{"compound": "monoclinic Li₄O₅SSn₂", "space_group": "Cm", "method": "DFT-PBEsol", "mean separation ⟨d⟩ between oxygen and its 4 closest neighbors [Å]": 1.999, "mean separation ⟨d⟩ between sulfur and its 4 closest neighbors [Å]": 2.446}
{"compound": "monoclinic AgInOS", "space_group": "P2/m", "method": "DFT-PBEsol", "mean separation ⟨d⟩ between oxygen and its 4 closest neighbors [Å]": 2.323, "mean separation ⟨d⟩ between sulfur and its 4 closest neighbors [Å]": 2.560}